Simulation summary

* CsLuZnTe3 (Cmcm): strained cells' stresses (r2SCAN+rVV10) AMSET input longitudinal modulus 45 GPa
* SrSn2O3 (strontium tin oxide) (P21/c), temperature: 600, bands: hse06, carriers: holes, doping: 19: strained cells' stresses (r2SCAN+rVV10) AMSET input longitudinal modulus 53 GPa
* Ag2MgSiSe4 (I-4), temperature: 600, bands: hse06, carriers: electrons, doping: 19: strained cells' stresses (r2SCAN) AMSET input longitudinal modulus 71 GPa
* 1T-HfS2: strained cells' stresses (r2SCAN+rVV10) AMSET input longitudinal modulus 75 GPa
* CsTlTe5 (Cmcm): strained cells' stresses (r2SCAN+rVV10) AMSET input longitudinal modulus 29 GPa
* Sr3AlO4F (I4/mcm): strained cells' stresses (r2SCAN) AMSET input longitudinal modulus 182 GPa
* Mg4Te3S (Pmm2): strained cells' stresses (r2SCAN+rVV10) AMSET input longitudinal modulus 62 GPa
* spinel MgSc2Te4: strained cells' stresses (r2SCAN+rVV10) AMSET input longitudinal modulus 71 GPa
* MgZnS2 (magnesium zinc sulfide) (Pna21), temperature: 600, bands: hse06, carriers: holes, doping: 19: strained cells' stresses (r2SCAN+rVV10) AMSET input longitudinal modulus 104 GPa
* Ag2SnSe2S (Cmc21): strained cells' stresses (r2SCAN+rVV10) AMSET input longitudinal modulus 62 GPa
* LiInTeS (I212121): strained cells' stresses (r2SCAN+rVV10) AMSET input longitudinal modulus 55 GPa
* Mg3In2Se6 (magnesium indium selenide) (R-3m), temperature: 900, bands: hse06, carriers: electrons, doping: 19: strained cells' stresses (r2SCAN+rVV10) AMSET input longitudinal modulus 66 GPa
* Ag2ZnGeS4 (Pc), temperature: 600, bands: hse06, carriers: electrons, doping: 19: strained cells' stresses (r2SCAN) AMSET input longitudinal modulus 91 GPa
* Ag2BeSnS4 (silver beryllium tin sulfide) (I-42m): strained cells' stresses (r2SCAN) AMSET input longitudinal modulus 96 GPa
* CdAlAsSe (R3m), temperature: 300, bands: hse06, carriers: electrons, doping: 19: strained cells' stresses (r2SCAN+rVV10) AMSET input longitudinal modulus 102 GPa
* BaAg2GeS4 (P3121): strained cells' stresses (r2SCAN) AMSET input longitudinal modulus 72 GPa
* rhombohedral Sb2Te3 (R-3m): strained cells' stresses (r2SCAN+D4) AMSET input longitudinal modulus 53 GPa
* In4Se3S (P63mc): strained cells' stresses (r2SCAN) AMSET input longitudinal modulus 36 GPa
* Ag2SnCl6 (R-3): strained cells' stresses (r2SCAN+rVV10) AMSET input longitudinal modulus 33 GPa
* MgP2 (magnesium phosphide) (I4122): strained cells' stresses (r2SCAN) AMSET input longitudinal modulus 82 GPa
* Li2HgSnTe4 (lithium mercury tin telluride) (I-42m): strained cells' stresses (r2SCAN) AMSET input longitudinal modulus 42 GPa
* CsSn2(AsO4)3 (R-3), temperature: 900, bands: hse06, carriers: holes, doping: 19: strained cells' stresses (r2SCAN) AMSET input longitudinal modulus 117 GPa
* Tl2HgSnTe4 (I-42m): strained cells' stresses (r2SCAN+rVV10) AMSET input longitudinal modulus 46 GPa
* AgZnInSe3 (silver zinc indium selenide) (Cm): strained cells' stresses (r2SCAN) AMSET input longitudinal modulus 79 GPa